formula & symmetry & system & method & remark & largest principal self-force constant with all other atoms frozen [eV/Å²] & on-site force constant along the intermediate principal axis (all other atoms fixed) [eV/Å²] & self-force constant along the softest principal axis with the rest of the lattice frozen [eV/Å²] \\
\hline
bixbyite yttrium oxide & - & complex formed by a nitrogen-for-oxygen substitution and a silicon-for-yttrium substitution, charge -2, C1 symmetry, atom: the defect's Si, with 1 N, 2 O and 3 Y as neighbours & DFT-r2SCAN & - & 33.2 & 23.9 & 19.9 \\
4H-silicon carbide & - & complex formed by a boron-for-silicon substitution and a boron-for-silicon substitution, 4H polytype, charge 0, C1 symmetry, atom: the defect's B with the longer distance to its nearest C, with 3 C as neighbours & DFT-r2SCAN & - & 23.0 & 22.2 & 13.3 \\
wurtzite GaN & P63mc & Zn on Ga's site next to interstitial F, charge 0, C1 symmetry, atom: the defect's F, with 1 N and 1 Zn as neighbours & DFT-r2SCAN & the structure may be metastable in r2SCAN & 25.5 & 5.09 & 1.87 \\
2H-molybdenum disulfide & P63/mmc & complex formed by a nitrogen-for-sulfur substitution and a tungsten-for-molybdenum substitution, 2H polytype, at the measured lattice, charge 0, Cs symmetry, atom: the defect's N, with 1 W and 2 Mo as neighbours & DFT-r2SCAN & - & 17.9 & 15.9 & 14.8 \\